Simulation summary

According to r²SCAN, CaB2C6 [Fmm2] has a density-of-states mass of the electrons of 0.71 mₑ, a density-of-states mass of the holes of 1.32 mₑ, an electrons' least distance to the next band, among the states near their edge of 0.33 eV, an electron mass in the lightest direction of 0.23 mₑ, an electron mass in the heaviest direction of 1.12 mₑ and a distance from the electrons' edge to the other spin's of 0.00 eV.
At the r²SCAN level, olivine-type calcium orthogermanate shows a density-of-states mass of the electrons of 0.47 mₑ, a density-of-states mass of the holes of 7.86 mₑ, an electrons' least distance to the next band, among the states near their edge of 1.19 eV, an electron mass in the lightest direction of 0.47 mₑ, an electron mass in the heaviest direction of 0.49 mₑ and a distance from the electrons' edge to the other spin's of 0.00 eV.
According to a calculation of effective masses (r2SCAN on HSE06's structure, without spin-orbit coupling), CsInP2S7 [C2] has a density-of-states mass of the electrons of 3.82 mₑ, a density-of-states mass of the holes of 2.83 mₑ, a mean hole mass of 2.33 mₑ, an electrons' least distance to the next band, among the states near their edge of 0.56 eV, an electron mass in the lightest direction of 0.97 mₑ and an electron mass in the heaviest direction of 14.49 mₑ.
According to a calculation of effective masses (r2SCAN on HSE06's structure, without spin-orbit coupling), LaPS [Pnma] has a density-of-states mass of the electrons of 0.36 mₑ, a density-of-states mass of the holes of 4.09 mₑ, a mean hole mass of 2.59 mₑ, an electrons' least distance to the next band, among the states near their edge of 0.40 eV, an electron mass in the lightest direction of 0.35 mₑ and an electron mass in the heaviest direction of 0.40 mₑ.